Simulation summary

We ran DFT (PBEsol) on ordered GeS0.125Se0.375Te0.5 (C2/m, #12) and found that its E_f is -0.16 eV atom⁻¹.

We ran PET-OMat-S (machine-learned potential) on PtAg (P-6m2) (+1.5% uniaxial strain along [0001]) and found that its energy relative to the unstrained structure is 2.142 meV atom⁻¹ and its uniaxial tensile stress (negative in compression) is 2.796 GPa.